First-principles data

Ba2ZnTeO6 (space group Fm-3m), electrons / HSE06 + SOC / Seebeck coefficient (1e+18 cm⁻³ doping, 300 K) -317 μV K⁻¹ / Seebeck coefficient (1e+19 cm⁻³ doping, 300 K) -138 μV K⁻¹ / Seebeck coefficient (1e+20 cm⁻³ doping, 300 K) -36 μV K⁻¹
orthorhombic ZrRhSi (space group Pnma) / r²SCAN / maximum phonon energy 49 meV